Computed values

Ir growth on Ir(111) by thermal ALD, half-cycle A: IrF6, half-cycle B: HCHO, doses: 10 Pa for 2 s then 100 Pa for 10 s, with 5 s purges | a mean-field microkinetic model on RPBE//rev-vdW-DF2 (worse than guessing on published processes) (remark: this model missed its lab check; etching; that may be false, as this functional puts deposition too far uphill; etching may be this functional's error) | net Ir growth per cycle (400 °C): -4.3 atoms/nm²
thermal ALD of IrSi on Si-terminated IrSi(011) (axes b < a < c) from Ir(EtCp)(cod), then SiH3CH3, doses: 10 Pa for 2 s then 100 Pa for 10 s, with 5 s purges, cod: 1,5-cyclooctadiene | a mean-field microkinetic model on optB88-vdW//rev-vdW-DF2 (worse than guessing on published processes) (remark: this model missed its lab check; growth from the precursor alone may be false; the model has no sink for the precursor's carbon, so any that stays limits growth; no growth of IrSi, with solid C favoured; that may be false, as this functional puts deposition too far uphill; not yet steady) | net Ir growth per cycle (200 °C): 0.00 atoms/nm² | net Si growth per cycle (200 °C): 0.00 atoms/nm²